DFT results

## wurtzite aluminum nitride, nearest-neighbor Zr_Al–H_i pair, charge +1, spin 1/2, about Cs symmetry, nucleus: Al with 4 N at 1.88 to 1.90 Å, 3.63 Å from the atom with the most spin
PBEsol on HSE06 geometries results
remark: this charge is never the stable one; the sign means little, as η is near 1
quadrupole coupling eQVzz/h of ²⁷Al: -1.61 MHz